DFT results

α-Al2O3 in R-3c, Y on Al's site next to a vacancy of O
functional: DFT-r2SCAN
remark: a lower state of Y_Al–v_O(+3) may be missing
transition level ε(3+/2+) measured from the VBM: -0.40 eV

SnIrS4 in C2/m
functional: r²SCAN+rVV10
site-projected magnetic moment of Ir: 0.09 Bohr magnetons